Computed values

an O vacancy holding two H in amorphous In-Zn oxide (In:Zn = 5:1) | r2SCAN (remark: a learned potential made the glass; not checked against measurements) | standard deviation over sites of the reaction energy per H for filling the vacancy from H2 gas, charge state +2 empty and 0 filled, Fermi level at the CBM: 0.25 eV | standard deviation over sites of the reaction energy per H for filling the vacancy from H2 gas, charge state 0 empty and 0 filled, Fermi level at the CBM: 0.51 eV
V_O containing one H in amorphous In_1Ga_1Zn_4O_x | HSE06 (remark: a learned potential made the glass; not checked against measurements) | standard deviation over sites of the reaction energy per H for filling the vacancy from H2 gas, charge state 0 empty and +1 filled, Fermi level at the CBM: 0.21 eV | standard deviation over sites of the reaction energy per H for filling the vacancy from H2 gas, charge state +2 empty and +1 filled, Fermi level at the CBM: 0.24 eV
two H trapped at one O vacancy in amorphous In–Zn–O with an In:Zn cation ratio of 1:3 | DD-PBE0 (remark: a learned potential made the glass; not checked against measurements) | standard deviation over sites of the reaction energy per H for filling the vacancy from H2 gas, charge state 0 empty and 0 filled, Fermi level at the CBM: 0.24 eV | standard deviation over sites of the reaction energy per H for filling the vacancy from H2 gas, charge state +2 empty and 0 filled, Fermi level at the CBM: 0.34 eV
V_O containing one H in amorphous In_2Ga_1Zn_3O_x | HSE06 (relaxed in HSE06) (remark: a learned potential made the glass; not checked against measurements) | standard deviation over sites of the reaction energy per H for filling the vacancy from H2 gas, charge state 0 empty and +1 filled, Fermi level at the CBM: 0.47 eV | standard deviation over sites of the reaction energy per H for filling the vacancy from H2 gas, charge state +2 empty and +1 filled, Fermi level at the CBM: 0.44 eV
an O vacancy holding one H in amorphous In-Ga oxide (In:Ga = 1:5) | HISS (remark: a learned potential made the glass; not checked against measurements) | standard deviation over sites of the reaction energy per H for filling the vacancy from H2 gas, charge state 0 empty and +1 filled, Fermi level at the CBM: 0.44 eV | standard deviation over sites of the reaction energy per H for filling the vacancy from H2 gas, charge state +2 empty and +1 filled, Fermi level at the CBM: 0.68 eV